HSE gives Zr6MoCl12 (R-3, no. 148) a calculated band gap of 1.38 eV.
HSE gives BeB2O4 (Pmn21, no. 31) a calculated band gap of 9.72 eV.